- reduced-density amorphous InGaZnO$_4$ (ρ = 5.24 g cm⁻³), Ga atom (bonded to 4 O at 1.82 to 1.88 Å) (the lower in coupling of 2 such), quenched, defect-free, sample ID 5: r2SCAN with semicore states (remark: such values missed their lab check; a learned potential made the glass) ⁷¹Ga quadrupole coupling C_Q (eQV_zz/h) 13.5 MHz